Crystal & Space group & Functional & Result \\
\hline
Cs$_2$PbF$_8$ & C2/m & r2SCAN & Cs-site V$_{zz}$ -2.90 ×10²¹ V/m²; η of the EFG at Cs 0.40; unsigned quadrupole coupling constant (QCC) of Cs 0.241 MHz; frequency of the uppermost Cs NQR line 0.051 MHz; Pb-site V$_{zz}$ -6.93 ×10²¹ V/m²; η of the EFG at Pb 0.48 \\
Sr₂YBiCu₂O₇ & Ima2, orthorhombic & r2SCAN+U & Bi-site V$_{zz}$ 38.6 ×10²¹ V/m²; η of the EFG at Bi 0.13; unsigned quadrupole coupling constant (QCC) of Bi 394 MHz; frequency of the uppermost Bi NQR line 65.6 MHz; Cu-site V$_{zz}$ -10.6 ×10²¹ V/m²; η of the EFG at Cu 0.02 \\
TiW$_6$Cr & P4/mmm & r2SCAN & Ti-site V$_{zz}$ 0.50 ×10²¹ V/m²; η of the EFG at Ti 0.00; unsigned quadrupole coupling constant (QCC) of Ti 3.00 MHz; frequency of the uppermost Ti NQR line 0.642 MHz \\
CoNi$_3$Si$_2$ & Ibam & r2SCAN & Co-site V$_{zz}$ 2.89 ×10²¹ V/m²; η of the EFG at Co 0.69; unsigned quadrupole coupling constant (QCC) of Co 29.4 MHz; frequency of the uppermost Co NQR line 5.98 MHz; Si-site V$_{zz}$ -2.82 ×10²¹ V/m²; η of the EFG at Si 0.22 \\
Mn2Co2NiPtAl2 & P-4m2 & r2SCAN & Mn-site V$_{zz}$ 1.18 ×10²¹ V/m²; η of the EFG at Mn 0.78; unsigned quadrupole coupling constant (QCC) of Mn 9.42 MHz; frequency of the uppermost Mn NQR line 2.58 MHz; Ni-site V$_{zz}$ -0.23 ×10²¹ V/m²; η of the EFG at Ni 0.00 \\
2H-tantalum disulfide & - & r2SCAN+rVV10 & Ta-site V$_{zz}$ -17.5 ×10²¹ V/m²; η of the EFG at Ta 0.11; unsigned quadrupole coupling constant (QCC) of Ta 1342 MHz; frequency of the uppermost Ta NQR line 287 MHz; S-site V$_{zz}$ -3.59 ×10²¹ V/m²; η of the EFG at S 0.01 \\
K₃ZnB₅O₁₀ & P2₁/c & r2SCAN & Zn-site V$_{zz}$ 2.65 ×10²¹ V/m²; η of the EFG at Zn 0.77; unsigned quadrupole coupling constant (QCC) of Zn 7.80 MHz; frequency of the uppermost Zn NQR line 2.14 MHz \\
Pd$_8$Zn & I4/mmm & r2SCAN & Zn-site V$_{zz}$ -0.19 ×10²¹ V/m²; η of the EFG at Zn 0.00; unsigned quadrupole coupling constant (QCC) of Zn 0.570 MHz; frequency of the uppermost Zn NQR line 0.171 MHz \\
Sc3Zr3RuTe2 & P-62m & r2SCAN & Sc-site V$_{zz}$ -1.76 ×10²¹ V/m²; η of the EFG at Sc 0.03; unsigned quadrupole coupling constant (QCC) of Sc 9.39 MHz; frequency of the uppermost Sc NQR line 2.01 MHz; Zr-site V$_{zz}$ 4.97 ×10²¹ V/m²; η of the EFG at Zr 0.83 \\
KLi2AsSe4 & I-42m & r2SCAN+rVV10 & K-site V$_{zz}$ 0.17 ×10²¹ V/m²; η of the EFG at K 0.00; unsigned quadrupole coupling constant (QCC) of K 0.247 MHz; frequency of the uppermost K NQR line 0.124 MHz; Li-site V$_{zz}$ 0.137 ×10²¹ V/m²; η of the EFG at Li 0.00 \\
ZrRhIn$_2$ & Cmcm & r2SCAN & Zr-site V$_{zz}$ 10.1 ×10²¹ V/m²; η of the EFG at Zr 0.13; unsigned quadrupole coupling constant (QCC) of Zr 42.9 MHz; frequency of the uppermost Zr NQR line 12.8 MHz; Rh-site V$_{zz}$ 6.21 ×10²¹ V/m²; η of the EFG at Rh 0.16 \\
CaCo$_2$B$_2$ & I4/mmm & r2SCAN & Ca-site V$_{zz}$ -3.77 ×10²¹ V/m²; η of the EFG at Ca 0.00; unsigned quadrupole coupling constant (QCC) of Ca 3.72 MHz; frequency of the uppermost Ca NQR line 0.798 MHz; Co-site V$_{zz}$ 2.53 ×10²¹ V/m²; η of the EFG at Co 0.00 \\
BaCeS3 & Pnma & r2SCAN+rVV10 & Ba-site V$_{zz}$ -4.45 ×10²¹ V/m²; η of the EFG at Ba 0.06; unsigned quadrupole coupling constant (QCC) of Ba 25.4 MHz; frequency of the uppermost Ba NQR line 12.7 MHz; Ce-site V$_{zz}$ 1.74 ×10²¹ V/m²; η of the EFG at Ce 0.82 \\
MgMn$_2$S$_4$ & P2/m & r2SCAN & Mg-site V$_{zz}$ -1.59 ×10²¹ V/m²; η of the EFG at Mg 0.27; unsigned quadrupole coupling constant (QCC) of Mg 7.67 MHz; frequency of the uppermost Mg NQR line 2.27 MHz \\
InAlSe$_2$ & Cm & r2SCAN+rVV10 & In-site V$_{zz}$ -3.60 ×10²¹ V/m²; η of the EFG at In 0.97; unsigned quadrupole coupling constant (QCC) of In 67.2 MHz; frequency of the uppermost In NQR line 10.3 MHz \\
Y4RhSb & P21/m & r2SCAN & Rh-site V$_{zz}$ 14.6 ×10²¹ V/m²; η of the EFG at Rh 0.85; Sb-site V$_{zz}$ -8.33 ×10²¹ V/m²; η of the EFG at Sb 0.09; unsigned quadrupole coupling constant (QCC) of Sb 109 MHz; frequency of the uppermost Sb NQR line 32.8 MHz \\